formula	space group	measured	functional	E_f [eV per atom]
ZrRuRhZn	Pmmm, no. 47	-	SG4	-0.53
Mg2Si	P4/nmm, no. 129	Mg2Si (cubic, Fm-3m): formation enthalpy -63.59 kJ/mol	vdW-DF2	-0.03